Simulation summary

formula; space group; system; functional; result
orthorhombic Zn3SSeTe(100); Imm2; 4.0 Å thick layer; rVV10; valence band maximum below the vacuum level 5.26 eV
rhombohedral NiSrF6(11-20); R-3m; 3.6 Å thick layer; PBEsol+U; valence band maximum below the vacuum level 8.67 eV
cubic InCuAgY(110); F-43m; 4.8 Å thick layer; mTASK; WF 2.98 eV
rhombohedral TlPrTe2(11-20); R-3m; 4.5 Å thick layer; r2SCAN; net magnetic moment μ 0.50 μ_B/atom
orthorhombic VTi3N2; Imma; -; PBEsol; theoretical bandgap energy 0.00 eV
tetragonal Al4GaN2P3; I-4m2; -; HSE06; conduction-band effective mass 0.18 m0
Ni3Sn; P63/mmc; Co substituting for Sn, 1 in 6; HSE06; "density of states within about 0.4 eV of the Fermi energy 0.337 states/eV per atom; spin polarization P close to the Fermi level -24.95 %; net spin magnetisation per cell 11.17 μ_B; largest single-site spin moment (m_max) 2.346 μ_B"
rhombohedral Cu2MgSe2(11-20); R-3m; 3.9 Å thick layer; HSE06; "average nearest-neighbor distance ⟨d_NN⟩ 2.366 Å; geometric slab thickness excluding atomic radii 2.513 Å; min. internuclear distance 2.316 Å"
orthorhombic Pt2Mo(100); Immm; 5.5 Å thick layer; vdW-DF3-opt1; density of states within about 0.2 eV of the Fermi energy 0.521 states/eV per atom
monoclinic Pt8La3Ca; Cm; substitutional K impurity at the La site (next to 1 Ca, 3 La and 12 Pt), substituted fraction x = 1/9; vdW-DF-C09; density of states within about 0.4 eV of the Fermi energy 0.559 states/eV per atom
tetragonal CuRh5Fe4; P4/mmm; -; HISS; "density of states within about 0.2 eV of the Fermi energy 0.128 states/eV per atom; spin polarization P close to the Fermi level 15.09 %; largest single-site spin moment (m_max) 3.752 μ_B"
CdSbO3; R3; -; r2SCAN; bulk modulus 122 GPa
tetragonal SnPtRhSc(100); I-4m2; 4.2 Å thick layer; r²SCAN+D3(BJ); γ_surf 1.70 J m-2
Pb2Sn4CdHgTe8; Fmmm; -; SevenNet-0 (machine-learned potential); "isotropic shear modulus μ (Hill approximation) 16.48 GPa; E_VRH 42.97 GPa; highest Γ-point phonon frequency of the simulation cell 113.1 1/cm; mixing enthalpy with respect to Pmmm PbSn2HgTe4 and Pmmm PbSn2CdTe4 -2.260 meV atom⁻¹; ν_VRH 0.304; aggregate compressional wave velocity V_P 2.876 km s⁻¹"
tetragonal Pd4LaSe2; P4_2/mnm; -; optB86b-vdW; density of states within about 0.4 eV of the Fermi energy 0.503 states/eV per atom
orthorhombic BiBa2KO5; Immm; -; DD-r²SCANH; theoretical bandgap energy 4.15 eV
tetragonal Ru3Ti2Zr; P4/mmm; -; PBEsol; average volume per atom 15.0 Å³/atom
α-Ti; P63/mmc; Sb substituting for Ti, 1 in 36; PBEsol; density of states within about 0.4 eV of the Fermi energy 1.280 states/eV per atom
orthorhombic Ir2Ta; Pnma; -; r2SCAN; density of states within about 0.4 eV of the Fermi energy 0.503 states/eV per atom
tetragonal MoSc2Si2; P4/mbm; -; MS1; density of states within about 0.2 eV of the Fermi energy 0.523 states/eV per atom
tetragonal SnAu2Ti; P4/mmm; neutral Ti-on-Au antisite, 32 atoms per supercell; PBEsol; density of states within about 0.4 eV of the Fermi energy 0.729 states/eV per atom
TiHf2S2Se4; -; two-dimensional (2D) nanosheet; HSE06; conduction band minimum below the vacuum level 5.12 eV
rhombohedral AlB4P3As2; R3m; -; HSE06; "theoretical largest spacing between adjacent energy levels near the Fermi level 0.928 eV; theoretical energy separation between the highest filled and lowest empty states 0.928 eV"
orthorhombic GaInSSe(100); Pmn2_1; 11.7 Å thick layer; HSE06; theoretical direct band gap 2.079 eV